DFT results

| formula | symmetry | system | method | remark | result |
|---|---|---|---|---|---|
| non-crystalline TiO2 with 4.1 surface OH groups per square nanometer | - | TiCl4 adsorbed on a full inhibitor layer of bis(dimethylamino)dimethylsilane (bound by SiMe2(NMe2)2 + H* → SiC4H12N* + C2H7N; 2.0 per nm²), 1.46 nm² supercell | transition-state theory on rev-vdW-DF2//r2SCAN+rVV10 | not checked against measurements; one patch of a glass that a learned potential made; with estimated vibrations | Arrhenius activation energy of molecular desorption (250 °C) 0.38 eV; log10 of the rate constant of molecular desorption in s⁻¹ (150 °C) 11.6; log10 of the rate constant of molecular desorption in s⁻¹ (250 °C) 12.5; log10 of the rate constant of molecular desorption in s⁻¹ (350 °C) 13.1 |
| *CH3C(CH2)NCCH2 → *CH3C(CH)NCCH2 + *H on CoSi2(111) (Si-terminated) | - | - | RPBE//rev-vdW-DF2 | not checked against measurements | reaction energy (each species adsorbed separately) 0.17 eV |
| Pt(PF3)4 → Pt(PF3)3 + PF3 (gas phase) | - | - | r2SCAN-D4//ωB97X-D3(BJ) | not checked against measurements | bond dissociation energy at 0 K 1.41 eV |
| interstitial H near the interface of SiO2 on Si(001) under 1.5% biaxial compression | - | 5.7 Å inside a-SiO2 from interface 1, coordinated by 1 O (q = +1) or 1 Si (q = -1) | HISS | one site in one model; the same calculation in HSE06 missed its lab check | effective correlation energy U (charge 0) -1.12 eV |
| the gas-phase dissociation iPrNH2 → iPr + NH2 | - | parent molecule: isopropylamine | B2GP-PLYP-D3(BJ)//ωB97X-D3(BJ) | not checked against measurements | bond dissociation energy at 0 K 3.49 eV |
| amorphous Ga2O3 | - | O atom (bonded to 3 Ga; 3.81 Å from the defect) at an O vacancy (charge 0; the missing O was bonded to 3 Ga; nearest metals Ga at 1.5 Å, Ga at 1.6 Å, Ga at 2.5 Å, Ga at 3.3 Å and Ga at 3.3 Å) | r2SCAN meta-GGA | not checked against measurements; a learned potential made the glass; with the core hole its sign may differ | initial-state O 1s binding-energy shift (relative to its element's mean in the defect-free film) 0.34 eV; initial-state O 1s binding-energy shift (relative to the same atom without the defect) -0.08 eV |
| the gas-phase reaction HfCl4(OMe2) → HfCl4 + Me2O | - | - | a collision-limit estimate on ωB97M(2)//PBE0-D3(BJ) | not checked against measurements | log10 of an upper bound on the high-pressure rate constant in s⁻¹ (200 °C) 9.2; log10 of an upper bound on the high-pressure rate constant in s⁻¹ (300 °C) 10.7; log10 of an upper bound on the high-pressure rate constant in s⁻¹ (400 °C) 11.7 |
| reaction MoH2Cp2(g) + 20 H2O(g) → Mo(s) + 10 CO2(g) + 26 H2(g) | - | - | CCSD(T) with measured sublimation enthalpies | - | reaction enthalpy at 298 K 7.09 eV |
| gaseous acnac | - | name: the neutral radical of the 4-methylamino-3-penten-2-onato ligand | ωB97X-D3(BJ) | - | Hirshfeld charge on the O atom -0.25 e; lowest Hirshfeld spin population on one CH3 group -0.02; highest Hirshfeld spin population on one CH3 group 0.06; Hirshfeld spin population on the N atom 0.34; lowest Hirshfeld spin population on one C atom that bears no H -0.06; highest Hirshfeld spin population on one C atom that bears no H 0.02 |
| amorphous Al2O3 with 7.2 OH per nm² | - | inhibitor layer of butanal (bound by butanal → C4H8O*), 1.11 nm² cell | ωB97M-V//r2SCAN+rVV10 | r2SCAN+rVV10 missed its lab check on layers' densities and losses; one patch of a glass that a learned potential made; the slab has a lower form; this layer may not form | reaction energy per added molecule (from 0 to 0.9 per nm²) -0.81 eV; reaction energy per added molecule (from 0.9 to 1.8 per nm²) -0.91 eV; reaction energy per added molecule (from 1.8 to 2.7 per nm²) -0.47 eV; reaction energy per added molecule (from 2.7 to 3.6 per nm²) -1.00 eV; reaction energy per added molecule (from 3.6 to 4.5 per nm²) -1.02 eV; reaction energy per added molecule (from 4.5 to 5.4 per nm²) 0.60 eV |
| reaction Ru(EtCp)(dmpd)* → Ru(EtCp)* + dmpd* on Ru(0001) precovered with 10.1 H per nm² | - | 1.59 nm² cell, dmpd: 2,4-dimethylpentadienyl | optB88-vdW//rev-vdW-DF2 | the same calculation in rev-vdW-DF2 missed its lab check on clean surfaces' barriers; the search may have missed a lower arrangement of the layer; only an estimate, as no saddle converged; further bonds break past the saddle | activation barrier from the adsorbed reactant 0.80 eV |
| CuAu-I ordered In0.5Ga0.5As | - | C at the As position, In and Ga in alternate (001) planes (the real alloy is mostly random), charge -1, C2v symmetry, local vibrational mode: the 2nd highest of 3 | r2SCAN meta-GGA | - | isotope shift of the harmonic wavenumber (¹³C in place of ¹²C at the defect's C) -19.8 cm-1 |
| slab model of the monoclinic Hf0.5Zr0.5O2 (-101) surface (P21/c, free-standing, 8 cation layers) | - | Hf/Zr alternating plane by plane, after adsorption of 1 H2O per side per 35 Å² cell | r2SCAN+rVV10 | not checked against measurements | change from the bulk in the spacing between cation layers 1 and 2 (counted from the surface, mean of both faces) -5.8 %; change from the bulk in the spacing between cation layers 2 and 3 (counted from the surface, mean of both faces) 3.7 %; change from the bulk in the spacing between cation layers 3 and 4 (counted from the surface, mean of both faces) 0.4 %; change from the bulk in the spacing between cation layers 4 and 5 (counted from the surface, mean of both faces) 0.0 % |
| amorphous SiO2 with 4.1 OH per nm² | - | H2 adsorbed on a full inhibitor layer of butylphosphonic acid (bound by BuPO3H2 + OH* → PC4H10O3* + H2O; 3.4 per nm²), 1.45 nm² cell | r2SCAN+rVV10 | this method missed its lab check on layers' densities and losses; one patch of a glass that a learned potential made; the slab has a lower form | molecular adsorption energy (negative if bound) -0.11 eV |
| first transition state in the aqueous cleavage of the Si-O bond of Si(OSi(OH)3)F2-OSi(OH)3 (a cluster model of SiO2) by F⁻ | - | 3 further explicit waters, etchant at 1 mol/L, associative path; at this point: Si-F forms | B3LYP-D4/C-PCM | - | Si-O distance (bond to the leaving group) 1.612 Å; magnitude of the imaginary frequency 200 cm-1; Si-F distance (forming bond) 2.273 Å; angle between the forming bond and the bond to the leaving group 83 degrees |
| amorphous InGaZnO4 | - | O atom (bonded to 2 In and 1 Zn; 3.98 Å from the defect) at an O vacancy holding one H (charge -1; as H on metal; the missing O was bonded to 3 In and 1 Zn; nearest metals In at 2.1 Å, Zn at 2.3 Å, In at 2.5 Å, In at 2.8 Å and Ga at 3.0 Å) | LAK on r2SCAN geometries | such values missed their lab check; a learned potential made the glass; it may ionize in a larger cell; metals trap two of the electrons, and in HSE06 such forms are almost never as stable as charge +1; includes a lasting rearrangement of the glass | quadrupole coupling C_Q of ¹⁷O 4.81 MHz |
| Nb + Os system (two neutral atoms in free space) | - | lowest-energy state found, with respect to the isolated atoms | scalar-relativistic ωB97M-V | not checked against measurements | interaction energy (0.8 Å apart) 635.7 eV; interaction energy (0.9 Å apart) 375.3 eV; interaction energy (1 Å apart) 222.6 eV |
| V_O–2F complex near the interface of a-HfO2 on a-InGaZn4O7 | - | 0.6 angstroms inside the InGaZn4O7 (amorphous) from interface 1 | r2SCAN meta-GGA | one site in one model; a nearby site is lower; a lower state of another sort isn't counted; includes a wider rearrangement of the stack; a lower structure may be missing; not checked against measurements | binding energy (positive if bound) relative to 2 separate atoms of interstitial F 6.1 Å into the amorphous InGaZn4O7 (Fermi level at the VBM of amorphous InGaZn4O7) 2.31 eV; binding energy (positive if bound) relative to 2 separate atoms of interstitial F 6.1 Å into the amorphous InGaZn4O7 (Fermi level at mid-gap of amorphous InGaZn4O7) 2.31 eV; binding energy (positive if bound) relative to 2 separate atoms of interstitial F 6.1 Å into the amorphous InGaZn4O7 (Fermi level at the CBM of amorphous InGaZn4O7) 2.31 eV |
| monoclinic HfO2 | P21/c | F at the O position complexed with Si at the Hf position, global-minimum configuration found for each charge state | HSE06 hybrid DFT | its two charges lie on unlike sites or axes; not checked against measurements | transition level above valence band (0/-1) 4.73 eV; pressure coefficient of the transition level's height above the valence band (0/-1) 42 meV/GPa; pressure coefficient of the transition level's depth below the conduction band (0/-1) -42 meV/GPa |
| W in place of one Cu atom in the top plane of the Cu(111) surface | - | - | r2SCAN+rVV10 on rescaled rev-vdW-DF2 geometries | the same calculation in rev-vdW-DF2 missed its lab check on pure metals | substitution energy (W taken from solid W, Cu returned to solid Cu) 2.89 eV; segregation energy (from the like site 4.1 Å deep, negative if this site is favored) 0.53 eV |
| the aqueous cleavage of the Hf-O bond of Hf(OH)3-OTi(OH)3 (a cluster model of doped or mixed HfO2) by HF with H3O⁺ | - | 3 further explicit waters, etchant at 1 mol/L, its parts already together, a path on which the metal first binds the new group | ωB97M-V/C-PCM//B3LYP-D4 | this method missed its lab check; rough, as its top isn't a saddle; the metal has fewer neighbors than in many solids, so may react far more easily than its film; the metal may hold too few waters; ωB97M-V's barriers on metals are below measured ones; forms with a further bridge, which can be much lower, were left out | Gibbs energy barrier at 25 °C (largest rise from the reactants or any minimum reached first) 90.6 kJ/mol; log10 of the Eyring rate per bond in s⁻¹ (25 °C, 1 mol/L of preassociated etchant) -3.1 |
| fourth intermediate in the aqueous cleavage of the Ge-O bond of GeCl3-OGeH3 (a cluster model of GeO2) by H2O2 (keeping its O-O bond) | - | 3 further explicit waters, etchant at 1 mol/L, associative path; at this point: adduct | ωB97M-V/SMD//B3LYP-D4 | - | Ge-O Wiberg bond order (bond to the leaving group) 0.45; intrinsic atomic orbital charge on the central Ge 1.25 e; intrinsic atomic orbital charge on the leaving O -0.76 e |
| otherwise Cl-covered Si(001)-2×1 | - | reaction Si2H6(g) → Si2H5* + H* (dissociative adsorption) at the two atoms of one dimer (bare Si and bare Si), 2.36 nm² cell | HSE06-D3(BJ)//r2SCAN+rVV10 with a CCSD(T) cluster correction | not checked against measurements | adsorption energy before reaction (negative if bound) -0.70 eV; reaction energy (from the separated reactants to the product) -2.49 eV |
| hydroxylated monoclinic ZrO2(-111), with 4.5 bridging OH per nm² | - | reaction O-[C6H11]* + Ru(EtCp)2 → O-Ru(EtCp)* + [C6H11]EtCp* (Ru(EtCp)2 = bis(ethylcyclopentadienyl)ruthenium) at a full inhibitor layer of 3-hexyne (bound by hexyne + H* → C6H11*; 3.0 per nm²), 1.33 nm² cell, gas at 10 Pa | transition-state theory on HSE06-D3(BJ)//r2SCAN+rVV10 | not checked against measurements; from a constrained structure, not a true saddle; with estimated vibrations | log10 of the rate constant of the reaction from the adsorbed state in s⁻¹ (250 °C) -69.2 |